Calculated properties

Within r²SCAN, TiTa3N4 [P-6m2] is found to have a DOS within ~0.2 eV of E<sub>F</sub> of 0.435 states/eV per atom.